Computed values

Task: estimate the r²SCAN + Boltzmann transport with a constant mean free path result for RhLa2Si3 in P6/mmm (crystal structure from r2SCAN) (remark: this method missed its lab check; the bands' parts of the mean Hall coefficient nearly cancel, so unequal scattering could change even its sign).
Answer: ordinary Hall effect (OHE) coefficient in a weak a-axis magnetic field at 295 K (negative for electrons) -2.21 ×10⁻¹⁰ m³/C, low-field ordinary Hall coefficient RH at 295 K for B ∥ c 22.3 ×10⁻¹⁰ m³/C and ordinary ⟨RH⟩ (295 K, B → 0, orientation average) 5.96 ×10⁻¹⁰ m³/C

Task: estimate the r2SCAN result for a free-standing [100] nanowire (d = 0.43 nm) of iridium in Fm-3m (temperature 300 K, axial current flow, 4 atoms in the 1D unit cell) (remark: not checked against measurements; magnetic here, unlike the bulk, perhaps spuriously; another spin state competes; a lower magnetic state may have been missed).
Answer: G_ball (ΔEF = -0.2 eV) 2.68 G₀, G_ball (ΔEF = -0.1 eV) 2.98 G₀, G_ball (ΔEF = +0.1 eV) 2.96 G₀ and G_ball (ΔEF = +0.2 eV) 2.95 G₀

Task: estimate the binary-encounter-Bethe (BEB) theory on Hartree-Fock orbitals with an ωB97M-V threshold result for gaseous GaMe(dmae) (name: (2-dimethylaminoethoxo)(methyl)gallium) (remark: not checked against measurements).
Answer: peak value of the total electron ionisation cross-section Q_ion 19.6 Å² and electron energy E_max at peak ionization cross section 79 eV

Q: What does transition-state theory on r²SCAN+rVV10 give for the reaction MoCl5 → MoCl4* + Cl* at a full inhibitor layer of aniline (bound by aniline → C6H6N* + ½ H2; 2.6 per nm²), less one molecule per cell, on clean (110) surface of molybdenum (1.54 nm² periodic slab, gas held at 10 Pa) (remark: not checked against measurements; an upper limit; with estimated vibrations)?
A: The log10 of the reaction probability per impingement at T = 400 °C is 0.0.

Q: What does r²SCAN-D4//ωB97X-D3(BJ) give for the gas-phase dissociative ionization e⁻ + HfS2 → HfS + S⁺ + 2 e⁻ (remark: not checked against measurements)?
A: The reaction threshold energy from thermochemistry at 0 K is 15.48 eV.

Q: What does a collision-limit estimate on PBE0-D3(BJ) give for the gas-phase reaction RuCl4 → RuCl3 + Cl (remark: not checked against measurements; a ground state's spin is unsure)?
A: The maximum possible log10 k∞ at 200 °C, k∞ in s⁻¹ is -8.1, the maximum possible log10 k∞ at 300 °C, k∞ in s⁻¹ is -3.6 and the maximum possible log10 k∞ at 400 °C, k∞ in s⁻¹ is -0.3.

Q: What does transition-state theory on ωB97M-V//r²SCAN+rVV10 give for the reaction [C4H9N]H* + HfCp(NMe2)3 → [C4H9N]Hf(C5H5)(NMe2)2* + HNMe2 (HfCp(NMe2)3 = (cyclopentadienyl)tris(dimethylamido)hafnium) at a full inhibitor layer of butylamine (bound by BuNH2 + OH* → C4H10N* + H2O; 4.2 per nm²) on a-HfO2 with a surface OH coverage of 6.7 per nm² (1.19 nm² periodic slab, gas held at 10 Pa) (remark: not checked against measurements; a higher saddle may lie on the way; one patch of a glass that a learned potential made; with estimated vibrations)?
A: The activation energy for reaction out of the adsorbed state from the Arrhenius equation at 250 °C is 2.85 eV, the log10 of the first-order rate constant for reaction of the adsorbed species, in s⁻¹, at 250 °C is -19.3, the base-10 logarithm of the reverse rate coefficient in s⁻¹ at 250 °C is 6.1 and the log10 of the reaction probability per impingement at T = 250 °C is -29.9.

Task: estimate the HSE06 on r²SCAN geometries result for the CTB on (111) in germanium in Fd-3m (2% in-plane biaxial compression, periodic images 36 Å apart) (remark: not checked against measurements; a shift away from the gap comes only from the repetition).
Answer: calculated band gap reduction -0.031 eV, valence band edge shift with respect to the perfect crystal 0.020 eV and conduction band minimum relative to that of the pristine bulk 0.051 eV

Q: What does r²SCAN+rVV10//rev-vdW-DF2 give for CH3C(CH2)CH3 adsorbed on the Ru(10-11) surface (remark: the same calculation in rev-vdW-DF2 missed its lab check on binding energies)?
A: The Gibbs free energy change on adsorption (harmonic) at 200 °C and 10 Pa is -0.63 eV, the Gibbs free energy change on adsorption (harmonic) at 300 °C and 10 Pa is -0.37 eV and the Gibbs free energy change on adsorption (harmonic) at 400 °C and 10 Pa is -0.10 eV.

Q: What does PBE0-D3(BJ)//ωB97X-D3(BJ) give for the gas-phase dissociative ionization e⁻ + ScMe → Sc⁺ + CH3 + 2 e⁻ (remark: not checked against measurements)?
A: The reaction threshold energy from thermochemistry at 0 K is 8.68 eV.

Task: estimate the optB88-vdW//r²SCAN+rVV10 result for tetrakis(dimethylamido)molybdenum adsorbed on a full inhibitor layer of acetic acid (bound by AcOH + OH* → C2H3O2* + H2O; 3.4 per nm²), less one molecule per cell, on a-SiO2 with a surface OH coverage of 4.1 per nm² (supercell area of 1.45 nm²) (remark: not checked against measurements; one patch of a glass that a learned potential made; the slab has a lower form).
Answer: molecular adsorption energy, E(surface + molecule) − E(surface) − E(molecule) -0.98 eV

Q: What does PBEsol ΔSCF on r²SCAN+rVV10 geometries give for a C atom (bonded to 3 H and C; one of 4 alike) of gaseous tetrakis(ethylmethylamido)zirconium (Zr(NEtMe)4) (free molecule) (remark: its lab check passed, but lacked some of these elements)?
A: The carbon 1s ionisation energy referred to the vacuum level and calibrated against one measured line is 290.08 eV and the C 1s core-level shift with respect to C bound to 4 H atoms in gaseous CH4 is -0.76 eV.

Q: What does LAK on r²SCAN geometries give for an O atom (bonded to 1 In, 1 Ga and 1 Zn; to 2 In, 1 Ga and 1 Zn without the defect; 2.86 Å from the defect) at interstitial H (charge -1; as a hydroxyl; nearest metals Ga at 2.4 Å, Zn at 2.5 Å, In at 3.1 Å, Ga at 3.4 Å and Zn at 3.6 Å) in low-density amorphous InGaZnO4 (5.53 g/cm³) (remark: such values missed their lab check; a learned potential made the glass; metals trap two of the electrons, and in HSE06 such forms are almost never as stable as charge +1; includes a lasting rearrangement of the glass)?
A: The ¹⁷O quadrupolar coupling constant C_Q is 4.27 MHz.

Q: What does rev-vdW-DF2 give for a bilayer of MoSSe (Se-Mo-S from the bottom) on MoSSe (S-Mo-Se from the bottom) in AbA BaB stacking (stacking sequence read from the bottom up, capital letters denote anions) (remark: not checked against measurements)?
A: The interlayer shear mode (SM) frequency for rigid layers is 20.6 cm⁻¹ and the rigid-layer breathing mode frequency is 33.8 cm⁻¹.

Q: What does ωB97M-V without VV10//ωB97X-D3(BJ) give for gaseous MoSF (name: fluorosulfidomolybdenum)?
A: The permanent electric dipole moment is 1.73 D.

Q: What does RPBE//rev-vdW-DF2 give for the reaction Cu(C2H5)* + H* → Cu* + C2H6* on Al-terminated θ-CuAl2(001) (remark: a lower minimum lies just before the saddle)?
A: The reaction barrier referenced to the separately adsorbed reactants is 0.70 eV.

Q: What does transition-state theory on rev-vdW-DF2//r²SCAN+rVV10 give for the reaction [C2H3O2]* + Hf(OtBu)4 → OtBu* + [C2H3O2]Hf(OtBu)3* (Hf(OtBu)4 = tetrakis(tert-butoxo)hafnium) at a full inhibitor layer of acetic acid (bound by AcOH → C2H3O2* + ½ H2; 7.4 per nm²) on clean (110) surface of tungsten (1.48 nm² periodic slab, gas held at 10 Pa) (remark: not checked against measurements; a surface atom is drawn up, over an unknown barrier; from a constrained structure, not a true saddle; with estimated vibrations)?
A: The log10 of the first-order rate constant for reaction of the adsorbed species, in s⁻¹, at 250 °C is -70.9.

Q: What does scalar-relativistic MP2 give for the germanium–cesium neutral-atom pair in isolation (b = 0 trajectory on the lowest electronic state found, as a function of relative translational energy) (remark: not checked against measurements)?
A: The distance of closest approach at 1 eV is 2.353 Å, the distance of closest approach at 3 eV is 2.111 Å, the distance of closest approach at 10 eV is 1.805 Å, the distance of closest approach at 30 eV is 1.507 Å, the distance of closest approach at 100 eV is 1.180 Å and the distance of closest approach at 300 eV is 0.913 Å.

Q: What does RPBE-D3(0) on r²SCAN+rVV10 geometries give for an individual CO molecule on an unsupported graphene monolayer containing a single-ring six-vacancy cluster with 6 O_C substitutions on its rim (remark: r2SCAN+rVV10 missed its lab check on the few such cases measured; partly strain, at r2SCAN+rVV10's lattice constant)?
A: The energy at the translocation transition state relative to the isolated gas species and membrane is 0.172 eV and the Ea for membrane permeation (from the physisorbed state) is 0.313 eV.

Task: estimate the rev-vdW-DF2 result for Al/Ru-terminated RuAl(110) with one Al atom 4.2 Å below the surface replaced by Pt (remark: this method missed its lab check on pure metals).
Answer: reaction energy ΔE for host + Pt(s) → Pt-substituted host + Al(s) 1.71 eV

Task: estimate the ωB97X-D3(BJ) result for the transition state of the gas-phase protolysis InCl3 + HCOOH → In(HCOO)Cl2 + HCl (singlet path).
Answer: unsigned imaginary frequency νi 124 cm⁻¹ and overall charge on the first reactant's atoms by Hirshfeld (stockholder) partitioning 0.13 e

Task: estimate the r²SCAN+rVV10 result for a surface O atom (bonded to O and 2 Al; 2.3 Å below the adsorbate-free surface's top heavy atom) beside reacted F2 (split into 2 × F (on Al)) on amorphous Al2O3 with 7.2 OH per nm² (coverage 0.90 per nm²) (remark: one small patch, and a learned potential made the glass; the surface is metastable, as it has a lower form; other products may be lower).
Answer: interatomic distance between bonded O atoms 1.48 Å, shortest O–Al bond length 1.81 Å and longest O-Al bond distance 1.96 Å

Q: What does r²SCAN+rVV10 give for the reaction AsH3(g) → AsH2* + H* (dissociative adsorption) at neighbouring atoms of two dimers in one row (bare Ge and bare Ge) on clean silicon (001) surface with a 2×1 reconstruction (surface supercell of 2.36 nm²) (remark: not checked against measurements; a state with two lone dangling bonds may have a lower, spin-polarized form)?
A: The overall reaction energy, from the separated reactants to the product is -1.74 eV.

Q: What does PBEsol give for planar-constrained hexagonal h-AlN with 20.8% of the cations replaced by B (fully relaxed, single Al38B10N48 SQS) (remark: not checked against measurements)?
A: The energy difference from the wurtzite phase, E − E_wurtzite is 301.6 meV per formula unit.